Simulation summary

Calculations on interstitial O at the asymmetric 35.4° grain boundary (1 -4 1)/(-11 -4 5) (Σ27) in bcc Mo (site ranked 3 of 87 from the most stable by a learned potential, 0.79 solute atoms per nm²) with PBEsol + Landauer transport (remark: the same calculation in r2SCAN missed its lab check on pure metals' clean boundaries) yield a segregation-induced change in GB specific resistance of 0.014 fΩ m², an area-specific resistance of 0.922 fΩ m², a mean probability of electron backscattering into the (1 -4 1) grain for incidence from that grain of 54.1 %, a mean probability of electron backscattering into the (-11 -4 5) grain for incidence from that grain of 53.4 % and a Landauer conductance per unit area of 0.5827 ×10¹⁵ S/m².